First-principles data

monoclinic Ge₄Ni₂PdRu [Pm, No. 6] ((001) biaxial strain, ε = -0.75%) was studied in DFT (PBEsol), where its density of states within about 0.2 eV of the Fermi level equals 0.308 states/eV per atom, its energy relative to the unstrained cell equals 1.248 meV/atom and its mean in-plane stress, positive in tension equals -1.780 GPa.
Within DFT (PBEsol), cubic perovskite BaMoO₃ ((110) biaxial strain, ε = +2%) is found to have a volume of 13.2 Å³/atom.
TiNb2N3 [I4/mmm] was studied in DFT (PBEsol), where its volume equals 10.1 Å³/atom.
tetragonal AgLiO [I4/mmm, No. 139] was studied in HSE06 hybrid DFT, where its theoretical smallest direct gap equals 2.944 eV.